Calculated properties

With DFT (r2SCAN), we obtain for Ba2SrWO6 (space group R-3) a shortest W–O distance of 1.93 Å, a shortest Sr–O distance of 2.43 Å and a shortest Ba–O distance of 2.70 Å.
Calculations on Pm on Li's site in LiGeBO4 (space group I-4) with r2SCAN with HSE06 band edges (remark: further charges may be stable) yield a zero-phonon line for hole capture in charge state 0 of 3.98 eV, a lattice reorganization energy λ (h⁺ capture, initial q = 0) of 1.54 eV, an average vibrational quantum for hole capture by a center of charge 0 of 65 meV, a lower-bound Huang-Rhys factor for capture of a hole by the defect with charge 0 of 23.7, a classical nonradiative hole-trapping barrier (defect charge 0 before capture) of 0.97 eV and a photoluminescence peak energy for radiative recombination of a valence-band hole with the defect in charge state 0 of 2.45 eV.